{"formula": "Ni2AuZn3", "sg": "#123", "case": "in the unit cell of Ni2AuCu3", "xc": "GGA-PBEsol", "remark": "doubtful", "electronic density of states near the Fermi level (within about 0.2 eV) [states/eV per atom]": 0.416}